Simulation summary

Formula & Space group & Method & Static refractive index n(0) & ε$_{inf}$ & 589 nm refractive index & Long-wavelength birefringence & Double refraction for 589 nm light & Abbe's number \\
\hline
ZrSnCl$_6$ & #163 & r2SCAN+rVV10 shifted to the HSE06 gap & 2.02 & 4.07 & 2.12 & 0.159 & 0.225 & 11 \\